{"compound": "Ba9Zr8SnO27", "space_group": "P-31m", "method": "r2SCAN", "ρ [g/cm3]": 6.28, "ΔE vs. competing phases [meV/atom]": 0, "cohesive energy per atom [eV per atom]": 6.66}